Calculated properties

crystal; case; functional; remark; result
amorphous SiO2 with 4.1 OH per nm²; "reaction O-H* + Ru(dmpd)2 → O-Ru(dmpd)* + Hdmpd (Ru(dmpd)2 = bis(2,4-dimethylpentadienyl)ruthenium) at a full inhibitor layer of acetic acid (bound by AcOH + OH* → C2H3O2* + H2O; 3.4 per nm²), less one molecule per cell,, 1.45 nm² cell"; r²SCAN+rVV10; "a spectator ligand has slipped on or left its metal; an unconfirmed saddle; one patch of a glass that a learned potential made; the slab has a lower form"; "reacting H-C distance at the transition state 1.41 Å; reacting Ru-O distance at the transition state 2.30 Å; reacting O-H distance at the transition state 1.31 Å; reacting Ru-C distance at the transition state (shortest of 5) 2.09 Å; reacting Ru-C distance at the transition state (longest of 5) 2.33 Å"
the reaction CH3CH2CHC* → CH3CHCHC* + H* on Ru/Si-terminated CsCl-type RuSi(110); -; harmonic transition-state theory on rev-vdW-DF2; this method missed its lab check on barriers; "log10 of the forward rate constant in s⁻¹ (200 °C) -0.3; log10 of the forward rate constant in s⁻¹ (300 °C) 2.0; log10 of the forward rate constant in s⁻¹ (400 °C) 3.6; log10 of the backward rate constant in s⁻¹ (300 °C, per site at unit coverages) 3.5"
rupture of the Si–N linkage of Si(NH₂)F₂–NH₂ (a molecular model of silicon nitride) on reaction with the F⁻ ion in water; 3 further explicit waters, etchant at 1 mol/L, associative path; r²SCAN-D4/SMD//B3LYP-D4; this method missed its lab check; "Gibbs energy of the reactant complex relative to the separated reactants (25 °C) 36.1 kJ/mol; Gibbs energy of the first transition state relative to the separated reactants (Si-O forms, 25 °C) 40.2 kJ/mol; Gibbs energy of the first intermediate relative to the separated reactants (adduct, 25 °C) 30.0 kJ/mol; Gibbs energy of the second transition state relative to the separated reactants (2 H transfers, 25 °C) 38.0 kJ/mol; Gibbs energy of the second intermediate relative to the separated reactants (adduct, 25 °C) 18.8 kJ/mol; Gibbs energy of the third intermediate relative to the separated reactants (adduct, 25 °C) -19.8 kJ/mol"
unsupported 6-cation-layer (001) slab cleaved from ferroelectric o-ZrO₂ (Pca21); polar axis c, 1×2 cell, with 2 × (OH⁻ added on the positive face and H⁺ added on the negative face), doped with 1 Ti for Zr per 53 Å² cell, dopants in the outermost cation layer at the polarization's positive face; r²SCAN on r²SCAN+rVV10 geometries; not checked against measurements; solution energy (taking up rutile TiO2 and giving off monoclinic ZrO2) -0.658 eV per Ti